DFT results

Formula & Space group & Method & States at the Fermi level [per eV per atom] \\
\hline
tetragonal Sc2Co4GaGe3 & P-4m2, tetragonal & r²SCAN & 0.80 \\
rhombohedral Mg2InN & R-3m, rhombohedral & r²SCAN & 0.22 \\
monoclinic Cr3NiN & P2_1/m, monoclinic & r²SCAN & 0.56 \\
WNiRh6 & C2/m & r²SCAN & 1.15 \\
orthorhombic Tl2PdSe2 & Pbam, orthorhombic & r²SCAN+rVV10 & 0.079 \\
Sr2Pd3SnAs4 & P-4m2 & r²SCAN & 0.35 \\
tetragonal MoMn3Pd12 & P4/mmm, tetragonal & r²SCAN & 0.62 \\
hexagonal PrNi5 & P6/mmm, hexagonal & r²SCAN & 0.72 \\
orthorhombic Ti6Fe5Ni & Cmmm, orthorhombic & r²SCAN & 0.49 \\
TiTa2Ir3 & Cmmm & r²SCAN & 0.64 \\
monoclinic CaScAg6 & C2/m, monoclinic & r²SCAN & 0.47 \\
orthorhombic Fe2HfSi & Cmcm, orthorhombic & r²SCAN & 0.48 \\
K2CuMnSe4 & Fddd & r²SCAN+rVV10 & 0.065 \\
tetragonal Ca3NbPd12 & P4/mmm, tetragonal & r²SCAN & 0.51 \\
hexagonal GdMgPd & P-62m, hexagonal & r²SCAN & 0.64 \\
tetragonal Mg3MnPd4 & P4/mmm, tetragonal & r²SCAN & 0.27 \\